First-principles data

compound; symmetry; system; functional; remark; result
PbSnGa6Pt4Ba4; No. 1; -; r2SCAN; -; "density of electronic states g(E) within roughly 0.4 eV on either side of the Fermi level 0.484 states/eV per atom; Ba2Pt2Ga3Sn–Ba2Pt2Ga3Pb mixing energy (Cm endmembers as reference) 0.394 meV per atom"
AlGa5As3Sb3; No. 6; zinc-for-gallium substitution (Zn_{Ga}) (site 3 of 5), 1-in-10 replacement; PBEsol; -; "lattice parameter along the a axis 7.173 Å; unit-cell edge length b 4.151 Å; unit-cell parameter c 10.30 Å; average distance from the impurity site to the 4 nearest atoms 2.532 Å; ΔV_atom/V_atom -0.702 %"
NiCu2Zn3; P-3m1; neutral Ni-on-Zn antisite (next to 5 Cu and 3 Ni), 36-atom cell; r2SCAN; -; "average displacement of first-nearest-neighbor atoms away from the defect site -0.020 Å; maximum atomic displacement in the host lattice 0.036 Å"
Al6Co5Ru; No. 12; nickel-for-cobalt substitution (Ni_{Co}) (site 1 of 3), 1-in-15 replacement; PBEsol; -; substitution energy -0.1 eV
In2AlCo3Ir3Hf3; No. 44; -; r²SCAN+rVV10; -; magnetization M 0.3 μ_B/atom
Sc2PdAg; Fm-3m; (110) surface, 9.4 Å film; HSE06; -; calculated bandgap energy 0.0 eV
Ni2PtCo3(110) surface; No. 12; 9.7 Å thick film; r²SCAN+rVV10; -; work function φ 4.6 eV
KTaO3 (potassium tantalate); No. 221; ruthenium-for-tantalum substitution (Ru_{Ta}), 1-in-8 replacement; PBEsol; -; "total spin magnetic moment of the cell 3 μ_B; largest atomic spin magnetic moment 1.514 μ_B"
y-yttrium disilicate; -; sulfur-for-oxygen substitution (S_{O}) (site 5 of 5), 1-in-28 replacement; HSE06; -; "lattice parameter along the a axis 5.064 Å; unit-cell edge length b 8.154 Å; unit-cell parameter c 7.378 Å; average distance from the dopant site to its nearest neighbor 2.058 Å; ΔV_atom/V_atom 2.167 %"
Sr2SbBr; I41/amd; (001) surface, 10.0 Å film; PBEsol; -; surface energy per unit area 0.3 J m-2
PtSnTiS6; No. 8; freestanding sheet, thickness of 2 layers; OFR2; doubtful; electron affinity (EA) 5.1 eV
ordered Mg2PtIn0.5Al0.5(11-20) surface; No. 187; 6.7 Å thick film; HSE06; doubtful: it includes the strain energy of another functional's geometry; surface energy per unit area 1.1 J m-2
Mo2TiWSe8; No. 44; neutral molybdenum-on-selenium antisite defect (Mo_{Se}) (site 1 of 4), 24-site supercell, all Δμ = 0 relative to the elemental phases; MACE-MPA-0 (machine-learned potential); doubtful: it includes the strain energy of another functional's geometry; energy of formation 3.9 eV
Zn4CdMg2O7; No. 160; neutral zinc-site vacancy (V_{Zn}) (site 3 of 4), 42-site supercell, all Δμ = 0 relative to the elemental phases; r²SCAN+D3(BJ); -; energy of formation 6.2 eV
ScCrO3 (scandium chromite); No. 62; neutral chromium-site vacancy (V_{Cr}), 40 atoms/cell; r2SCAN; "not the ground state; doubtful"; calculated widest DOS gap near the Fermi level E_F 1.226 eV
Bi2Pd4Sr3Sb2; No. 164; -; MS1; -; density of electronic states g(E) within roughly 0.4 eV on either side of the Fermi level 0.333 states/eV per atom
PdAu; Pmma; -; r2SCAN; -; "density of electronic states g(E) within roughly 0.2 eV on either side of the Fermi level 0.623 states/eV per atom; average electron speed at the Fermi level 4.062 10⁵ m/s"
ordered CsNa0.5Li0.5Te0.75Se0.25; No. 42; -; PET-OMat-S+D3(BJ) (machine-learned potential); -; "isotropic shear modulus μ (Hill approximation) 8.45 GPa; VRH Young's modulus 21.83 GPa; maximum phonon frequency at Γ (simulation cell) 261.1 1/cm; Cs2NaLiTe2–Cs2NaLiSe2 mixing energy (P-4m2 endmembers as reference) 6.898 meV per atom; ν_H 0.292; longitudinal sound speed in the polycrystalline material 2.635 km s⁻¹"
MoTa4S3Se7; No. 8; nitrogen-for-sulfur substitution (N_{S}) (site 1 of 3), 1-in-9 replacement; vdW-DF-cx; -; density of electronic states g(E) within roughly 0.4 eV on either side of the Fermi level 0.514 states/eV per atom
ordered ZrPtGa0.5Al0.5; No. 38; -; PBEsol; -; V/N 17 Å³ per atom
ReO3-type aluminum fluoride; -; germanium-for-aluminum substitution (Ge_{Al}), 1-in-16 replacement; PET-OMat-S+D3(BJ) (machine-learned potential); -; substitution energy 6.8 eV
InCuSrS3(001) surface; No. 11; 8.1 Å thick film; r²SCAN+D3(BJ)-ATM; -; surface energy per unit area 0.6 J m-2
Y2RuIr3Si4; C222; Al substituting for Si (site 2 of 3), 1 in 12; BEEF-vdW; -; density of electronic states g(E) within roughly 0.4 eV on either side of the Fermi level 0.516 states/eV per atom
RbCN5O2; No. 1; barium-for-rubidium substitution (Ba_{Rb}), 1-in-4 replacement; r²SCAN+D3(BJ)-ATM; doubtful: it includes the strain energy of another functional's geometry; substitution energy -2.4 eV